First-principles data

Q: What does r2SCAN ΔSCF on r2SCAN+rVV10 geometries give for an O atom (bonded to O and Al of the surface) of adsorbed atomic O on clean α-Al2O3(0001) surface (0.73 nm⁻² coverage) (remark: less sure, as electrons probably drifted into a level that the hole pulls down)?
A: The O 1s XPS binding energy referred to the vacuum level of the surface before adsorption and calibrated to a single measured peak is 536.54 eV, the ΔEB(O 1s) relative to the substrate line is 1.20 eV and the screening component of the substrate-referenced oxygen 1s binding-energy shift is -0.43 eV.

Q: What does PBEsol ΔSCF on r2SCAN+rVV10 geometries give for an O atom (in C6H19N3OTa; bonded to H and Ta; accepting 2 H bonds from O, donating an H bond to O) of the adsorbed product of the step O-Ta(NMe2)4* + H2O → O-Ta(NMe2)3(OH)* + HNMe2 (earlier: Ta(NMe2)5 binds at O-H and loses NMe2 as HNMe2) on α-cristobalite SiO2(101) slab with single (Q3) silanols at a coverage of 4.9 nm⁻² (0.61 nm⁻² coverage) (remark: its lab check passed, but had no case like this; the product may have lower forms)?
A: The O 1s XPS binding energy referred to the vacuum level of the surface before adsorption and calibrated to a single measured peak is 536.86 eV and the ΔEB(O 1s) relative to the substrate line is -1.08 eV.